Simulation summary

At the DFT (r2SCAN) level, Na$_5$PoO$_6$ in C2/m shows a net magnetization of 0.075 T and a spin polarization P at the Fermi energy of -99 %.
At the r2SCAN+rVV10 level, RbLiTiTe3 in P21/m shows a cell volume per atom of 30.4 Å3/atom.
According to hybrid DFT (HSE06), Ba$_3$La$_3$YTe$_8$ in R$\bar{3}$m has a calculated band gap of 0.00 eV.
According to DFT (r2SCAN), YZrPSe in R3m has a per-atom electron population of the occupied Y(4d) states of 2.2, a per-atom electron population of the occupied Zr(4d) states of 3.0, a mean energy of the filled zirconium 4d states measured from the Fermi level of -3.33 eV, a per-atom electron population of the occupied P(3p) states of 3.8, a mean energy of the filled phosphorus 3p states measured from the Fermi level of -3.91 eV and a per-atom electron population of the occupied Se(4p) states of 4.6.
According to DFT (r2SCAN), Sc$_2$PtZn in Fm$\bar{3}$m has a calculated band gap with SOC of 0.00 eV.
According to DFT (r2SCAN), BaMnGa2Ge in P4/mmm has an unscreened free-carrier plasma energy ħω_p of 2.84 eV, a lowest unscreened intraband plasma energy over electric-field directions of 2.59 eV, a first (lowest) plasmon energy of 12.59 eV, a solar absorptance of an opaque sample of 49 %, a daylight transmittance of a 10 nm film of 23 % and a spectral width of the hyperbolic regime of 0.00 eV.
At the DFT (r2SCAN) level, NbVC in P3m1 shows a per-atom electron population of the occupied Nb(4d) states of 4.1, a mean energy of the filled niobium 4d states measured from the Fermi level of -2.72 eV, a per-atom electron population of the occupied V(3d) states of 3.8, a mean energy of the filled vanadium 3d states measured from the Fermi level of -2.20 eV, a per-atom electron population of the occupied C(2p) states of 3.2 and a mean energy of the filled carbon 2p states measured from the Fermi level of -4.38 eV.
At the DFT (r2SCAN) level, Hf3C2O in C2/m shows a principal EFG component V$_{zz}$ at the O site of 0.84 ×10²¹ V/m², an asymmetry parameter of the electric field gradient at O of 1, a modulus of the oxygen nuclear quadrupole coupling e²Qq/h of 0.517 MHz and a highest O NQR frequency of 0.137 MHz.
At the DFT (r2SCAN) level, Mg$_3$Zn$_{13}$ in Amm2 shows a ratio of absorption cross-section to particle volume for a small sphere suspended in water at wavelengths of 400 to 700 nm of 5.8 μm²/μm³ and a ratio of absorption cross-section to particle volume for a small sphere suspended in water at wavelengths of 700 to 1350 nm of 0.63 μm²/μm³.
At the DFT (r2SCAN) level, TaNbGaC in P-6m2 shows a 450 nm reflectance of 48 %, a 550 nm reflectance of 46 %, a 633 nm reflectance of 47 % and a 650 nm reflectance of 47 %.
At the DFT (r2SCAN) level, La2IrO5 in I4/m shows an average spin moment m$_s$ per Ir site including the moments it induces of 2.56 Bohr magnetons.
At the DFT (r2SCAN) level, Ca$_3$RhN$_3$ in Cmcm shows an interband part of Im ε(ω) at a photon energy of 3 eV of 6.3 and an interband part of Im ε(ω) at a photon energy of 5 eV of 4.7.